Calculated properties

BiIr3Zr3Sb2 [P3m1, No. 156] | HSE06 hybrid DFT | computed bandgap energy 1.79 eV